Calculated properties

According to r2SCAN, Ge₂WO₅ (space group P2₁, no. 4) has a formation energy from the elements of -1.76 eV atom⁻¹.
According to r2SCAN, HfZr3Pd (space group I4mm) has a formation energy from the elements of -0.27 eV atom⁻¹.
Experiment gives Cr2GeC (P63/mmc) a density of 6.86 g/cm³ (H-phase, x-ray density). At the r2SCAN level, Cr2GeC MAX phase (space group P63/mmc) shows a density of 6.57 g cm⁻³, a decomposition energy (negative if stable) of -10 meV atom⁻¹, a cohesive energy per atom of 4.66 eV atom⁻¹ and a density of states at the Fermi level of 0.71 per eV per atom.
When CuAl (C2/m) is measured, the formation enthalpy is -9.8 kcal/mol (298 K). At the r2SCAN+rVV10 level, CuAl (space group P-3m1, no. 164) (spin-restricted) shows a formation energy from the elements of -0.18 eV atom⁻¹.
As measured, Cu2O(SO4) (dolerophanite, C2/m) has a density of 4.171 g/cm³ (298 K, X-ray diffraction). At the HSE06 level, Cu₂O(SO₄) (space group C2/c, no. 15) shows a calculated minimum vertical gap between the valence and conduction bands of 3.72 eV, a density of 4.55 g cm⁻³ and a decomposition energy (negative if stable) of 49 meV atom⁻¹.
According to r2SCAN, Fe6H (space group C2/m) has a density of 7.70 g cm⁻³, a decomposition energy (negative if stable) of 9 meV atom⁻¹, a cohesive energy per atom of 4.32 eV atom⁻¹ and a density of states at the Fermi level of 0.58 per eV per atom.
At the r2SCAN level, CoNi₃Ge₂ (space group P-3m1, no. 164) shows a spin-spiral energy gain over the lowest collinear state of 0.0 meV per magnetic atom, a magnitude of the spin-spiral wave vector q of 0 ° per nm and a canting angle from collinear alignment of the spin spiral's closest spins that rotate relative to each other of 0.00 °.
According to HSE06+D3, FeSnSe₃ (space group C222, no. 21) has an atomic volume of 25.9 Å3/atom.